Calculations on KNa2CuO2 (space group I4mm) with DFT-r2SCAN yield a theoretical E<sub>g</sub>^dir of 2.34 eV.